First-principles data

We ran RPBE//rev-vdW-DF2 on SiBr3(ads) → SiBr2(ads) + Br(ads) on tetragonal MoSi2(110) (Mo/Si termination) and found that its intrinsic activation energy of the surface step, from the adsorbed reactant is 0.11 eV.
When the reaction Mo(CH2CHCH2)Cp(CO)2* → Mo(CH2CHCH2)(CO)2* + (Cp)* on Mo(321) is calculated with rev-vdW-DF2 (remark: this method missed its lab check; an adsorbate's ring lies on the surface, and has nearly left its metal), the intrinsic activation energy of the surface step, from the adsorbed reactant is 0.53 eV.
We ran RPBE//rev-vdW-DF2 on the reaction Ir(hfac)(CO)2* → Ir(CO)2* + hfac* on Ir(211) precovered with 7.7 NH per nm² (1.82 nm² cell, hfac: hexafluoroacetylacetonate) (remark: an adsorbed state may be short-lived; it may split as it lands; the barrier may be far too high, as the path may not begin at the reactant's lowest pose; DFT didn't follow the whole path; the reactant is unbound in this method, so this means little) and found that its intrinsic activation energy of the surface step, from the adsorbed reactant is 0.30 eV.
When the reaction iPr-dad* → CH3CH(CH2)NCHCHNCH(CH3)CH3* + H* on Al-terminated NiAl(100) (iPr-dad: 1,4-diisopropyl-1,4-diazabutadiene) is calculated with optB88-vdW//rev-vdW-DF2 (remark: the same calculation in rev-vdW-DF2 missed its lab check), the intrinsic activation energy of the surface step, from the adsorbed reactant is 1.41 eV and the transition-state energy relative to the gas-phase reactant is -2.93 eV.
When the reaction Rh(chd)* → Rh(cyclo[CH2CHCHCHCHCH])* + H* on Rh(100) (chd: 1,3-cyclohexadiene) is calculated with RPBE//rev-vdW-DF2, the intrinsic activation energy of the surface step, from the adsorbed reactant is 0.74 eV.
We ran r²SCAN+rVV10//rev-vdW-DF2 on the reaction Al(N(CH3)2)(acac)* → Al(acac)* + N(CH3)2* on Al/Cu-terminated η2-CuAl(001) (axes b < c < a) (acac: acetylacetonate) (remark: the same calculation in rev-vdW-DF2 missed its lab check; the saddle has no imaginary mode on a rigid slab) and found that its intrinsic activation energy of the surface step, from the adsorbed reactant is 1.48 eV.
When the dissociation of adsorbed IrCl(CO)3 into adsorbed Ir(CO)3 and adsorbed Cl on the Si-terminated (011) surface of IrSi (b < a < c setting) precovered with 10.2 H per nm² (1.57 nm² cell) is calculated with RPBE//rev-vdW-DF2 (remark: the layer rearranges into a higher form than its reference, and a lower one may exist), the intrinsic activation energy of the surface step, from the adsorbed reactant is 0.78 eV and the ETS(covered) − ETS(clean), both relative to the gas phase is 1.32 eV.
We ran optB88-vdW//rev-vdW-DF2 on the reaction Al(Me-amd)Cl* → Al(Me-amd)* + Cl* on Al-terminated Ni2Al3(10-11) (Me-amd: N,N'-dimethylacetamidinate) (remark: the same calculation in rev-vdW-DF2 missed its lab check) and found that its intrinsic activation energy of the surface step, from the adsorbed reactant is 0.81 eV.
When the reaction Co(iPr-dad)2* → Co(iPr-dad)* + iPr-dad* on Si-terminated CoSi2(111) precovered with 16.1 Si per nm² (1.49 nm² cell, iPr-dad: 1,4-diisopropyl-1,4-diazabutadiene) is calculated with RPBE//rev-vdW-DF2 (remark: the surface itself rearranges; only an estimate, as no saddle converged; the reactant is unbound in this method, so this means little), the intrinsic activation energy of the surface step, from the adsorbed reactant is 2.00 eV.
We ran r²SCAN+rVV10//rev-vdW-DF2 on the dissociation of adsorbed CH3CH(CH3)OH into adsorbed CH3CH(CH3)O and H on Ru(0001) with 1.9 preadsorbed Cp ligands per nm² (1.59 nm² cell) (remark: the same calculation in rev-vdW-DF2 missed its lab check on clean surfaces' barriers) and found that its intrinsic activation energy of the surface step, from the adsorbed reactant is 0.61 eV.
When the cleavage of one H atom from adsorbed CH2CCC to form CHCCC* and H* on the Sc/Si termination of ScSi(010) (axes chosen so that c < a < b) is calculated with RPBE//rev-vdW-DF2, the intrinsic activation energy of the surface step, from the adsorbed reactant is 1.16 eV.
We ran r²SCAN+rVV10//rev-vdW-DF2 on CH3C(C)C(C)CH2* dissociation to CH2C(C)C(C)CH2* + H* on the RuAl(110) surface exposing both Al and Ru (remark: the same calculation in rev-vdW-DF2 missed its lab check; the slab's lower magnetic state isn't used) and found that its intrinsic activation energy of the surface step, from the adsorbed reactant is 0.60 eV.
We ran r²SCAN+rVV10//rev-vdW-DF2 on the reaction Hf(NH3)(Cp)* → Hf(NH2)(Cp)* + H* on Hf/N-terminated HfN(100) (remark: the same calculation in rev-vdW-DF2 missed its lab check; the barrier may be too low, as DFT didn't follow the whole path) and found that its intrinsic activation energy of the surface step, from the adsorbed reactant is 0.21 eV.
When fluorine loss from adsorbed TiF4 (TiF4* → TiF3* + F*) on the Si-terminated C54-TiSi2(111) slab carrying 8.8 preadsorbed CH3/nm² (1.36 nm² cell) is calculated with optB88-vdW//rev-vdW-DF2 (remark: the same calculation in rev-vdW-DF2 missed its lab check on clean surfaces' barriers; the surface itself rearranges; the layer rearranges into a higher form than its reference, and a lower one may exist; may include a further rebuilding of the surface; DFT didn't follow the whole path), the intrinsic activation energy of the surface step, from the adsorbed reactant is 1.42 eV, the transition-state energy relative to the gas-phase reactant is 1.02 eV and the ETS(covered) − ETS(clean), both relative to the gas phase is 1.21 eV.
We ran RPBE//rev-vdW-DF2 on the reaction SiHCl3* → SiCl3* + H* on Si-terminated Mo3Si(110) precovered with 7.4 Br per nm² (1.35 nm² cell) (remark: the layer rearranges into a higher form than its reference, and a lower one may exist; DFT didn't follow the whole path; the reactant is unbound in this method, so this means little) and found that its intrinsic activation energy of the surface step, from the adsorbed reactant is 2.47 eV.
When AlH(CH3)2(ads) → AlH(CH3)(ads) + CH3(ads) on RhAl(110) (Al/Rh termination, Al precoverage 15.8 nm⁻²) (1.01 nm² cell) is calculated with RPBE//rev-vdW-DF2 (remark: the surface itself rearranges), the intrinsic activation energy of the surface step, from the adsorbed reactant is 0.05 eV and the transition-state energy relative to the gas-phase reactant is -0.79 eV.
When the reaction CH2NH* → CH2* + NH* on Al-terminated D023-ZrAl3(110) is calculated with rev-vdW-DF2 (remark: this method missed its lab check), the intrinsic activation energy of the surface step, from the adsorbed reactant is 1.00 eV and the transition-state energy relative to the gas-phase reactant is -0.80 eV.
When TaCl(ads) → Ta(ads) + Cl(ads) on TaSi2(10-12) (Si termination) with 5.2 Cl nm⁻² preadsorbed (1.53 nm² cell) is calculated with r²SCAN+rVV10//rev-vdW-DF2 (remark: the same calculation in rev-vdW-DF2 missed its lab check on clean surfaces' barriers; the layer rearranges into a higher form than its reference, and a lower one may exist; the barrier may be too high, as the path starts above the reactants' lowest state; the saddle has no imaginary mode on a rigid slab; the surface itself rearranges; the barrier may be too low, as DFT didn't follow the whole path), the intrinsic activation energy of the surface step, from the adsorbed reactant is 3.76 eV.
When bond scission in Al(C2H5)3* to give Al(C2H5)2* and C2H5* on Al-terminated Al3Ta(110) with a pre-existing Br adlayer of 5.7 atoms per nm² (1.4 nm² cell) is calculated with rev-vdW-DF2 (remark: this method missed its lab check on clean surfaces' barriers; an adsorbed state may be short-lived; the barrier may be far too high, as the path may not begin at the reactant's lowest pose; the layer rearranges into a higher form than its reference, and a lower one may exist; only an estimate, as no saddle converged), the intrinsic activation energy of the surface step, from the adsorbed reactant is 0.45 eV.
When the reaction PtO(Cp)* → PtO* + (Cp)* on Pt(111) is calculated with optB88-vdW//rev-vdW-DF2 (remark: the same calculation in rev-vdW-DF2 missed its lab check; an adsorbate's ring lies on the surface, and has nearly left its metal), the intrinsic activation energy of the surface step, from the adsorbed reactant is 0.69 eV.
We ran RPBE//rev-vdW-DF2 on Al(CH3)ClI(ads) → Al(CH3)Cl(ads) + I(ads) on Al/Cu-terminated θ-CuAl2(101) and found that its intrinsic activation energy of the surface step, from the adsorbed reactant is 0.12 eV and its transition-state energy relative to the gas-phase reactant is -0.57 eV.
We ran r²SCAN+rVV10//rev-vdW-DF2 on the reaction Al(C2H5)3* → Al(C2H5)2* + C2H5* on Al/Ir-terminated IrAl(110) precovered with 3.9 C2H5 per nm² (1.02 nm² cell) (remark: the same calculation in rev-vdW-DF2 missed its lab check on clean surfaces' barriers; an adsorbed state may be short-lived; it may split as it lands) and found that its intrinsic activation energy of the surface step, from the adsorbed reactant is 0.12 eV.
When the reaction Si2Cl6* → 2 SiCl3* on Ni/Si-terminated NiSi(111) precovered with 2.6 PF3 per nm² (1.16 nm² cell) is calculated with RPBE//rev-vdW-DF2 (remark: only an estimate, as no saddle converged; further bonds break past the saddle; the reactant is unbound in this method, so this means little), the intrinsic activation energy of the surface step, from the adsorbed reactant is 3.13 eV.
When the elementary step CH3CH2CH3* + * → CH3CH2CH2* + H* on Mo5Si3(110) with Si termination is calculated with RPBE//rev-vdW-DF2 (remark: the reactant is unbound in this method, so this means little), the intrinsic activation energy of the surface step, from the adsorbed reactant is 1.40 eV.
We ran rev-vdW-DF2 on the reaction Mo(C6H6)2* → Mo(cyclo[CCHCHCHCHCH])(C6H6)* + H* on Mo/N-terminated β-Mo2N(001) (remark: this method missed its lab check; an adsorbed state has a lower form, perhaps behind a barrier) and found that its intrinsic activation energy of the surface step, from the adsorbed reactant is 0.28 eV.
When the reaction HCl* → Cl* + H* on Si-terminated PtSi(011) (axes b < a < c) precovered with 10.1 Si per nm² (1.58 nm² cell) is calculated with r²SCAN+rVV10//rev-vdW-DF2 (remark: the same calculation in rev-vdW-DF2 missed its lab check on clean surfaces' barriers), the intrinsic activation energy of the surface step, from the adsorbed reactant is 0.08 eV, the reverse activation barrier from the separately adsorbed products is 1.73 eV, the transition-state energy relative to the gas-phase reactant is -0.27 eV and the ETS(covered) − ETS(clean), both relative to the gas phase is -0.12 eV.